Simulation summary

## low-density a-InGaZnO4 (ρ = 5.24 g/cm³), Ga atom (bonded to 4 O; 3.74 Å from the defect) at an O vacancy holding two H (charge 0; as two H on metals; the missing O was bonded to 2 Ga and 1 Zn; nearest metals Ga at 1.9 Å, Zn at 2.1 Å, Ga at 2.2 Å, In at 3.4 Å and Ga at 3.7 Å)
HSE06 on r²SCAN geometries results
remark: such values missed their lab check; a learned potential made the glass; the sign means little, as η is near 1
⁷¹Ga quadrupolar coupling constant C_Q: 16.0 MHz

## Ta (Im-3m), free-standing 0.48 nm thick (111) film, 5 atomic layers
r²SCAN results
remark: this method missed its lab check on elements' work functions; magnetic here, unlike the bulk, perhaps spuriously
work function Φ: 3.67 eV

## Ru(0001)-p(2×2)-O (θ = 1/4, hcp sites), Cr atom (in C5CrO5; bonded to 5 C, and to 3 Ru of the surface) of reacted Cr(CO)6 (split into C5CrO5 (on Ru) and CO (on Ru)), at a coverage of 0.99/nm²
RPBE ΔSCF on r²SCAN+rVV10 geometries results
remark: not checked against measurements; other products may be lower; less sure for a transition metal in a compound
Cr 2p3/2 binding energy shift relative to Cr bonded to 6 C in gas-phase Cr(CO)6, with the work function of the adsorbate-free surface added: -2.46 eV

## TiHN_ad → TiH_ad + N_ad on TiN(100) (mixed N and Ti termination)
rev-vdW-DF2 results
remark: the saddle has no imaginary mode on a rigid slab
length of the breaking Ti-N bond in the transition state: 3.33 Å
net Bader charge of the adsorbate at the transition state: -0.42 e
change in forward activation energy on including zero-point energy: -0.02 eV

## reaction SiI3CH3* → SiI2CH3* + I* on Si-terminated ZrSi2(021) (axes c < a < b)
r²SCAN+rVV10//rev-vdW-DF2 results
remark: not checked against measurements
ΔEr (each adsorbed species calculated separately): -1.98 eV

## gas-phase dissociation Sn(OMe) → Sn + OCH3
r²SCAN-D4//ωB97X-D3(BJ) results
remark: not checked against measurements; an atom's spin-orbit lowering may be too small
bond dissociation energy at 0 K: 3.05 eV

## isolated Co⁰–Hg⁰ atom pair, pair energy minus the sum of the isolated-atom energies, lowest state found
scalar-relativistic MP2 results
remark: not checked against measurements
interatomic potential at 2.2 Å: 0.408 eV
interatomic potential at 2.4 Å: -0.076 eV

## the reaction NiCp(NO)(g) + 2 SiH3CH3(g) → NiSi2(s) + 1/3 CpH(g) + 2/3 C2H2(g) + HCN(g) + CO(g) + 10/3 H2(g) + 2 CH3(g)
rev-vdW-DF2 results
remark: this method missed its lab check, putting depositions too far uphill
electronic energy of reaction: 4.77 eV
free energy change of the reaction at 200 °C, 1 bar of each gas: 0.72 eV
free energy change of the reaction at 300 °C, 1 bar of each gas: 0.00 eV
free energy change of the reaction at 400 °C, 1 bar of each gas: -0.73 eV

## adsorbed CCHCHCHC on the Mo–Si-terminated t-MoSi2(110) surface (t = tetragonal)
r²SCAN+rVV10//rev-vdW-DF2 results
remark: the same calculation in rev-vdW-DF2 missed its lab check
E_f (vs. CH4(g), H2(g)): 5.83 eV

## gas-phase reaction AlBr3(PH3) → AlBr3 + PH3
PBE0-D3(BJ) results
remark: this method missed its lab check
DH_298 (bond dissociation enthalpy): 84.6 kJ mol⁻¹
reaction entropy ΔSr (298 K, 1 bar): 140 J/(mol K)

## bare C54-TiSi2(001), reaction MoCl5 → MoCl4* + Cl* at a full inhibitor layer of aniline (bound by aniline → C6H6N* + H*; 4.5 per nm²), less one molecule per cell,, 1.57 nm² cell, gas at 10 Pa
transition-state theory on rev-vdW-DF2//r²SCAN+rVV10 results
remark: not checked against measurements; from a constrained structure, not a true saddle; its electronic state is in doubt; the inhibitors move aside, over an unknown barrier; the slab has a lower form; with estimated vibrations
log10 of the reverse rate constant in s⁻¹ at 400 °C: 10.4

## gaseous HfCl3(OiPr), name: trichloro(isopropoxo)hafnium
binary-encounter-Bethe (BEB) theory on Hartree-Fock orbitals with an ωB97M-V threshold results
remark: not checked against measurements; Hartree-Fock's electronic state may differ from DFT's
total electron impact ionisation cross-section at 100 eV: 21.2 Å²
total electron impact ionisation cross-section at 200 eV: 16.9 Å²
total electron impact ionisation cross-section at 500 eV: 9.91 Å²
total electron impact ionisation cross-section at 1000 eV: 6.01 Å²

## As dangling bond with one As, one Ga and one In back-bond near the Al2O3/As-terminated In0.5Ga0.5As(001) interface, 1.4 Å into the In0.5Ga0.5As from interface 2, the lower As-terminated (001) face of In0.5Ga0.5As against Al2O3, total charge +1, reaction: As-H + H on an anion → bare As + H2
HSE06 + transition-state theory with a kT/h prefactor results
remark: one path at one site in one model; the bonds that change differ from those named; more than one step, with one saddle converged; not checked against measurements
log10(kf/s⁻¹) with zero-point energy correction at 125 °C: 1.5
log10(kf/s⁻¹) with zero-point energy correction at 400 °C: 6.4

## CH3C(CH2)NC(CH3)NC(CH3)CH3 on Ni-terminated δ-Ni2Si(100), axes b < a < c
detailed balance with unit sticking on rev-vdW-DF2 results
remark: this method missed its lab check on binding energies
log10 of the desorption rate constant in s⁻¹ at 200 °C: -9.3
log10 of the desorption rate constant in s⁻¹ at 300 °C: -4.1
log10 of the desorption rate constant in s⁻¹ at 400 °C: -0.4

## 2H-MoTe2 (P63/mmc) with P on 2.08% of the Te sites (5.4×10²⁰ cm⁻³), bulk layered crystal, periodic array of neutral dopants, at the undoped r2SCAN+rVV10 lattice, no spin-orbit coupling
LAK on r²SCAN+rVV10 geometries results
remark: not checked against measurements; its carriers are neither clearly free nor bound
change in CBM energy due to doping, with the host atom cores as reference: 0.034 eV
conduction-band-edge spectral weight after doping: 96 %
P character of the CBM: 0.3 %
exchange splitting of the conduction band minimum (minority minus majority spin): 0.021 eV

## gas-phase reaction ZrCl(NH2)3 → ZrCl(NH2)2 + NH2
a collision-limit estimate on r²SCAN-D4//PBE0-D3(BJ) results
remark: not checked against measurements
upper limit of log10 k∞ (k∞ in s⁻¹) at 200 °C: -25.6
upper limit of log10 k∞ (k∞ in s⁻¹) at 300 °C: -18.0
upper limit of log10 k∞ (k∞ in s⁻¹) at 400 °C: -12.7